Calculated properties

Compound	Symmetry	System	Theory	Formation energy from the elements [eV atom⁻¹]
Hf2CoNiSi2Ge2	P1	P1 order with 38% unlike pairs	DFT-PBEsol	-0.6
CaSn2Cd3O6	#99	-	DFT (LDA)	-1.5